DFT results

r2SCAN+U run on MnV5(PO4)6 (P1, no. 1) finished: calculated electronic band gap = 0.18 eV
r2SCAN meta-GGA run on BaPd2InAl (P4/nmm, no. 129) finished: product of resistivity and electron mean free path along the least favourable axis = 35.4 ×10⁻¹⁶ Ω m²
r2SCAN meta-GGA run on SnF4 (I41/a) finished: elastic shear modulus = 28.1 GPa, Young's modulus of elasticity = 74.2 GPa, negative ratio of transverse to axial strain = 0.32, ρ_calc = 5.50 g/cm3, bulk modulus under hydrostatic loading = 64.4 GPa, universal anisotropy index A^U = 2.2; vs expt.: SnF4 (I4/mmm): density 4.78 g/cm³ (292 K)
r2SCAN meta-GGA run on Sr2CaPt4Sn3 (P-4m2, no. 115) finished: Ca NQCC (absolute value) = 2.83 MHz, highest-frequency Ca NQR line = 0.605 MHz
r2SCAN meta-GGA run on V10Mo (C2/m, no. 12) finished: average Bader charge of V = 0.11 e, average Bader charge of Mo = -1.13 e
r2SCAN+U+rVV10 run on KAgCuCl5 (C2/c, no. 15) finished: formation energy per atom = -1.00 eV atom⁻¹
r2SCAN meta-GGA run on Ca2Ir2InAl3 (Cm, no. 8) finished: interband contribution to ε2 at 3 eV = 9.7, interband contribution to ε2 at 5 eV = 5.3
r2SCAN meta-GGA run on La2Ir7Al12 (P-6, no. 174) finished: reflectance at a wavelength of 450 nm = 45 %, reflectance at a wavelength of 550 nm = 47 %, reflectance at a wavelength of 633 nm = 50 %, reflectance at a wavelength of 650 nm = 51 %
r2SCAN+rVV10 run on NiCoTe4 (P2/m, no. 10) finished: elastic modulus c44 = 36.0 GPa, elastic modulus c55 = 17.2 GPa, elastic modulus c66 = 16.6 GPa, elastic modulus c15 = 1.7 GPa, elastic modulus c25 = -11.1 GPa, elastic modulus c35 = 12.8 GPa
r2SCAN+U run on Cs2UI5Cl (I4mm, no. 107) finished: Vzz(Cs) = 1.24 ×10²¹ V/m², Cs quadrupolar asymmetry parameter ηQ = 0.06, Cs NQCC (absolute value) = 0.103 MHz, highest-frequency Cs NQR line = 0.022 MHz, Vzz(Cl) = 2.29 ×10²¹ V/m², Cl quadrupolar asymmetry parameter ηQ = 0.27
HSE06 hybrid DFT run on FeClO2 (P2/c, no. 13) finished: calculated electronic band gap = 1.87 eV
r2SCAN+rVV10 run on C2H12N2O7P2 (P-1, no. 2) finished: O 2p PDOS per atom integrated over occupied states = 5.0, occupied O 2p band center relative to the valence band maximum = -2.50 eV, N 2p PDOS per atom integrated over occupied states = 4.0, occupied N 2p band center relative to the valence band maximum = -6.32 eV